DFT results

With DFT-LDA, we obtain for a Cu-on-Sn substitution (Cu_Sn) in ordered SnS0.5Te0.5 in R-3m (on 1 of 14 sublattice sites) a substitutional energy of 0.98 eV.